DFT results

Compound	Space group	System	Theory	Result
Sc2Rh3Zn	P-3m1	-	r2SCAN	volume per atom 15.3 Å³/atom
InPd$_2$Th$_2$	P4/mbm	-	r2SCAN	magnetization M 0.00 μB/atom
monoclinic Ga$_2$CaO$_4$(10$\bar{2}$) surface	-	-	r2SCAN	E$_{surf}$ 1.24 J m⁻²
Ba3Sn2	P4/mbm	temperature: 300	HSE06	HSE06-BTE ratio of four-phonon to total scattering for heat-conducting modes at T = 300 K 11.7 %; κ-weighted median phonon MFP (HSE06, BTE, 300 K) 11.3 nm
PtFe$_4$	I4/m	-	r2SCAN	hyperbolic window width ΔE 0.00 eV; metric chroma (C*) 6; lightness L* 81; a* 0.00; b* 6; lowest plasma energy ħω_p over all polarisations 5.57 eV
CdNi$_2$Sc$_6$	Immm	-	r2SCAN	density ρ 4.53 g/cm^3; ΔE vs. competing phases 12 meV atom⁻¹; cohesive energy 4.14 eV/atom; N(E$_F$) 1.12 per eV per atom
AlPtSc(100) surface	Pnma	-	r2SCAN	workfunction 3.01 eV
MgCu$_2$SiTe$_3$S	Cm	-	an optimally tuned hybrid (PBE-based, with a spin-orbit correction)	theoretical E$_g$,dir − E$_g$,fund (OT hybrid functional) 0.05 eV
Ga$_4$Y$_2$Ba$_6$O$_{15}$	P2/c	-	HSE06 with spin-orbit coupling where it matters, at 300 K	density of states effective mass for electrons m$_{de}$ with the HSE06 hybrid functional 0.45 m₀
InCdAgSe$_3$(112) surface	Cm	-	r²SCAN+rVV10	E$_{surf}$ 0.47 J m⁻²
V$_4$Mn$_5$O$_{12}$	C2/c	-	r²SCAN+U, with HSE06's ε∞	highest phonon frequency at Γ with the non-analytical term correction 723 1/cm; static birefringence 0.841
Ga$_3$Nb$_5$(211) surface	I4/mcm	-	PBEsol	E$_{surf}$ 2.49 J m⁻²
Ac4BiTe3	I4/mmm	-	Eliashberg theory (on r²SCAN's linear response, with PBEsol's spin-orbit correction)	Sommerfeld constant from r2SCAN with any spin-orbit coupling correction included 14.08 mJ/(mol K²); anisotropic Eliashberg T$_c$ (r2SCAN, with any spin-orbit correction) 0.2 K; r2SCAN e-ph coupling parameter λ (incl. SOC correction, if any) 0.41; r2SCAN superconducting transition temperature from isotropic Eliashberg theory including any spin-orbit correction 0.2 K; intrinsic London penetration depth from r²SCAN, with any correction for spin-orbit coupling 54 nm; intrinsic coherence length ξ$_0$ (r²SCAN, SOC-corrected where applicable) 3716 nm
Zn$_2$Fe	Cmcm	-	r²SCAN+DMFT at 600 K with a fixed double counting	change in resistivity ρ on lowering the assumed scattering rate from Γ to Γ/10 6 %; DMFT power factor in the paramagnetic state at 600 K 1.7 μW/(cm K²); κ$_e$(600 K) from paramagnetic DMFT 11.4 W m⁻¹ K⁻¹
BaGaBO$_3$F$_2$	P6$_3$/m	start: r²SCAN	GW (G0W0 from r²SCAN)	theoretical energy band gap 8.61 eV
Zn3BeSe4	P-43m	-	HSE06	theoretical direct band gap 2.99 eV
Zr3Se	P42/n	-	r²SCAN+D4	shear modulus G 55 GPa; Young's modulus E 143 GPa
MgCdSi2P4	I-4	-	AMSET without the carriers' screening of phonons (r²SCAN's bands fitted to HSE06's, with spin-orbit coupling)	μ$_p$ at 600 K from AMSET 21 cm²/(V s); maximum p-type power factor at 600 K from AMSET 27.9 μW/(cm K²); p-type Seebeck coefficient S (10¹⁹ cm⁻³, 600 K, AMSET) 493 uV/K; p-type zT_max at 600 K for an assumed κ$_{lat}$ 1.00; μ$_h$ (AMSET, 600 K, second-best axis) 21 cm²/(V s); 1/τ$_{POP}$ (holes, pure crystal, 600 K) 80.1 per ps
ZnMg$_2$S$_3$	Cc	-	r2SCAN	magnetization M 0.00 μB/atom
MnTh$_3$(041) surface	Cmcm	-	r2SCAN	workfunction 3.27 eV
CaSO$_3$	Pnma	-	r2SCAN	theoretical energy band gap 4.81 eV
As2Se2S	C2/m	-	strained cells' levels (r²SCAN, without spin-orbit coupling)	hole deformation potential 2.3 eV
Lu2Pd3Ga	P-3m1	-	r2SCAN	density ρ 11.27 g/cm^3; ΔE vs. competing phases 90 meV atom⁻¹; cohesive energy 4.82 eV/atom; N(E$_F$) 0.51 per eV per atom
2H-MoSe2	P63/mmc	-	G0W0 from r²SCAN (with r²SCAN's spin-orbit coupling added)	theoretical direct bandgap E$_g$,dir (G0W0 with SOC) 1.70 eV; theoretical direct QP gap minus fundamental QP gap (G_0W_0, SOC included) 0.36 eV
Zr$_2$AsTe$_2$	R$\bar{3}$m	-	r²SCAN+D4	compression modulus 39 GPa
Ir$_4$TaMg$_3$	P4/mmm	-	r2SCAN	volume per atom 15.0 Å³/atom
Cu7In	Fm-3m	-	r2SCAN	volume per atom 12.7 Å³/atom
B2 HgLi	-	-	r2SCAN	magnetization M 0.00 μB/atom
NiHoO$_3$	Pnma	-	r2SCAN	avg. imaginary dielectric constant from band-to-band transitions (800–2500 nm) 6.0; average C$_{abs}$/V of a small sphere in water (λ = 700–1350 nm) 13.03 μm² per μm³; average C$_{abs}$/V of a small sphere in water (λ = 400–700 nm) 16.8 μm² per μm³
In$_3$Pd$_5$(041) surface	Pbam	-	r2SCAN	E$_{surf}$ 1.12 J m⁻²
Cd$_2$MgTe$_3$	Cc	-	r2SCAN	compression modulus 39 GPa
BeZn$_3$Te$_4$(100) surface	P$\bar{4}$3m	-	r2SCAN	E$_{surf}$ 0.50 J m⁻²